Calculated properties

| compound | symmetry | case | theory | remark | result |
|---|---|---|---|---|---|
| cubic Mg2Si | - | selenium incorporated on the silicon sublattice, 1-in-16 replacement | DD-r2SCANH | doubtful | total magnetic moment per cell 0.000 μ_B |
| NRhZr3 | Cmcm | (110) face, d_slab = 6.2 Å | HSE | - | computed E_gap 0.00 eV |
| Ca2IrLa | Pnma | (010) face, d_slab = 4.8 Å | r²SCAN | - | vacuum work function 2.49 eV |
| Hf2N3Ti2 | C2/m | (001) face, d_slab = 5.1 Å | PBEsol+DMFT | - | computed E_gap 0.00 eV |